[DD-PBE0] H_i defect in amorphous Sn-Zn oxide, cation ratio Sn:Zn = 1:1 (remark: a learned potential made the glass; not checked against measurements; some of its traps are shallow in r2SCAN, and may ionise in a larger cell): standard deviation over samples of the transition level (+1/-1, between each charge's most stable site) = 0.23 eV
[DD-PBE0] interstitial H in amorphous In2O3 (in cells of 150 atoms) (remark: a learned potential made the glass; not checked against measurements): standard deviation over samples of the transition level (+1/-1, between each charge's most stable site, counting only the hydride at -1) = 0.08 eV